DFT results

Formula  Space group  Theory  Mean interband ε2 from 800 to 2500 nm
rhombohedral Ba2Pt6GaB  R-3m, no. 166  DFT (r2SCAN)  25
tetragonal ScFeNiP2  I-4m2, no. 119  DFT (r2SCAN)  26
orthorhombic ZrP2 (zirconium diphosphide)  Pnma, no. 62  DFT (r2SCAN)  24
orthorhombic Ti3PdC  Imma, no. 74  DFT (r2SCAN)  31
tetragonal HfRu2Zn  P4/mmm, no. 123  DFT (r2SCAN)  35
tetragonal ScCo2B2  I4/mmm, no. 139  DFT (r2SCAN)  23
orthorhombic Ag3Au2Ge  Imma, no. 74  DFT (r2SCAN)  37
Zr2O  P312  DFT (r2SCAN)  28
ScIrSi2  Pnma  DFT (r2SCAN)  16
monoclinic HfIn  C2/m, no. 12  DFT (r2SCAN)  34
orthorhombic VNiB  Cmcm, no. 63  DFT (r2SCAN)  49
hexagonal Y3Ga3AlGe2  P-62m, no. 189  DFT (r2SCAN)  46
SrMnBi2  I4/mmm  r²SCAN+rVV10  6.2
orthorhombic SrPt6Au6  Immm, no. 71  DFT (r2SCAN)  43
Ti2CoIr2AuAl2  P-4m2  DFT (r2SCAN)  21
AgAuZn2  Cm  DFT (r2SCAN)  28
tetragonal Sr2AuGa3Ge4  P-4m2, no. 115  DFT (r2SCAN)  23
tetragonal V7Mo3Cr2  I4/mmm, no. 139  DFT (r2SCAN)  46
orthorhombic RuPtGaAl  Pmmm, no. 47  DFT (r2SCAN)  17
SrLaPtAu  Amm2  DFT (r2SCAN)  24
tetragonal Sc4GeS3  I4/mmm, no. 139  DFT (r2SCAN)  5.9
orthorhombic Hf3NiRh2InAl2  Amm2, no. 38  DFT (r2SCAN)  26
PrPt  Pnma  DFT (r2SCAN)  31
Pt2PdIn  I-4m2  DFT (r2SCAN)  32
hexagonal Y3PtGa5  P-62m, no. 189  DFT (r2SCAN)  22
tetragonal TiV5Mo2  I4/mmm, no. 139  DFT (r2SCAN)  40
tetragonal SrCr2P2  I4/mmm, no. 139  DFT (r2SCAN)  16
HfZrInC  P-3m1  DFT (r2SCAN)  21
tetragonal YPd3B  P4mm, no. 99  DFT (r2SCAN)  32
orthorhombic Ca2RuIrGe2  Ibam, no. 72  DFT (r2SCAN)  14
tetragonal Nb5Ge3  -  DFT (r2SCAN)  39
hexagonal MgHfIn  P6_3/mmc, no. 194  DFT (r2SCAN)  29